DFT results

[r2SCAN] TiCo₄Ir in F4̄3m, no. 216: electric field gradient Vzz at Ti = 0.00 ×10²¹ V/m², electric field gradient Vzz at Co = -4.74 ×10²¹ V/m², (Vxx − Vyy)/Vzz at the Co site = 0.00, magnitude of CQ(Co) = 48.1 MHz, highest nuclear quadrupole resonance frequency of cobalt = 10.3 MHz, electric field gradient Vzz at Ir = 0.00 ×10²¹ V/m²
[r2SCAN] Zr₄C₂Te in R3̄m, no. 166: electric field gradient Vzz at C = 0.09 ×10²¹ V/m², (Vxx − Vyy)/Vzz at the C site = 0.00, electric field gradient Vzz at Te = 11.7 ×10²¹ V/m², (Vxx − Vyy)/Vzz at the Te site = 0.00
[r2SCAN] GdPdPtIn in P6₃mc, no. 186: electric field gradient Vzz at Gd = -8.87 ×10²¹ V/m², (Vxx − Vyy)/Vzz at the Gd site = 0.00, magnitude of CQ(Gd) = 272 MHz, highest nuclear quadrupole resonance frequency of gadolinium = 136 MHz, electric field gradient Vzz at Pd = -3.75 ×10²¹ V/m², (Vxx − Vyy)/Vzz at the Pd site = 0.00
[r2SCAN+U] K₂Co₃V₂O₈(OH)₂ in C2/m, no. 12: electric field gradient Vzz at K = 2.13 ×10²¹ V/m², (Vxx − Vyy)/Vzz at the K site = 0.95, magnitude of CQ(K) = 3.11 MHz, highest nuclear quadrupole resonance frequency of potassium = 1.77 MHz, electric field gradient Vzz at V = -0.37 ×10²¹ V/m², (Vxx − Vyy)/Vzz at the V site = 0.11